Calculated properties

We ran LAK on r2SCAN geometries on an O atom (bonded to 1 In and 2 Ga; 1.96 Å from the defect) at an O vacancy holding two H (charge +2; as one H on metal and a hydroxyl; the missing O was bonded to 1 In and 2 Ga; nearest metals Ga at 1.9 Å, Ga at 2.1 Å, In at 2.3 Å, Zn at 2.9 Å and Zn at 3.1 Å) in amorphous-phase InGaZnO4 (remark: such values missed their lab check; a learned potential made the glass; includes a lasting rearrangement of the glass) and found that its ¹⁷O C_Q is 4.88 MHz.